Q: What does PBE give for Re$_{2}$MoO$_{9}$ (P4/mmm) (uniaxially strained by -1% along [110])?
A: The calculated band gap is 0.00 eV.

Q: What does r2SCAN give for Li$_{2}$S (lithium sulphide) (Pn$\bar{3}$m)?
A: The calculated band gap is 3.40 eV.